{"compound": "protolytic elimination of HF from TiCl3F + HCl to form TiCl4 in the gas phase", "method": "PBE0-D3(BJ)//ωB97X-D3(BJ)", "remark": "the same calculation in ωB97M-V missed its lab check on transition metals' reaction enthalpies", "heat of reaction ΔH at 298 K [kJ/mol]": 20.5}
{"compound": "protolytic elimination of HBr from SiH3Br + H2 to form SiH4 in the gas phase", "method": "PW6B95-D3(BJ)//ωB97X-D3(BJ)", "heat of reaction ΔH at 298 K [kJ/mol]": 73.3}